Simulation summary

ZrSnS2Se2, atomically thin sheet
functional: optB88-vdW
remark: doubtful
E_vac − E_F: 6.1 eV

tantalum(IV) sulfide, atomically thin sheet
functional: DFT-PBE
E_vac − E_F: 5.9 eV

CuTe, sheet, +4.5% biaxial strain in its plane
functional: DFT-PBEsol
E_vac − E_F: 4.8 eV

CoBiSbTe4, atomically thin sheet
functional: MS2
remark: doubtful
E_vac − E_F: 4.3 eV

MoVS4, atomically thin sheet, in-plane uniaxial ε = +2%, ⊥ shortest lattice translation, other dimensions kept constant
functional: vdW-DF
E_vac − E_F: 6.2 eV

Ti2SSe3, sheet, +1.5% uniaxial strain in its plane, at right angles to a shortest lattice vector
functional: DFT (r2SCAN)
E_vac − E_F: 5.4 eV

copper(II) oxide, atomically thin sheet
functional: DFT-PBE
E_vac − E_F: 4.1 eV

tungsten telluride, atomically thin sheet, -0.8% equibiaxial in-plane strain
functional: DFT-PBE
E_vac − E_F: 4.3 eV

MoReSe4, atomically thin sheet, with the lattice vectors of MoReS4
functional: DFT-PBEsol
E_vac − E_F: 4.2 eV

ZrTiTe4, sheet, +1.2% biaxial strain in its plane
functional: hybrid DFT (HSE06)
E_vac − E_F: 4.9 eV

ZnIn2S4, sheet
functional: TPSS
remark: doubtful
E_vac − E_F: 6.4 eV

TaMoSe3Te, atomically thin sheet, +1% equibiaxial in-plane strain
functional: DFT (r2SCAN)
remark: doubtful
E_vac − E_F: 5.6 eV

Hf2Te3S3, atomically thin sheet, +1% equibiaxial in-plane strain
functional: DFT (LDA)
E_vac − E_F: 4.8 eV

iron(II) selenide, atomically thin sheet
functional: DFT-PBE
remark: doubtful
E_vac − E_F: 4.4 eV

GeGa2Te4, sheet
functional: hybrid DFT (HSE06)
remark: doubtful: this k-mesh is coarse for a metal
E_vac − E_F: 5.3 eV

SnSeTe, atomically thin sheet, +1.2% equibiaxial in-plane strain
functional: DFT-PBEsol
remark: doubtful
E_vac − E_F: 5.1 eV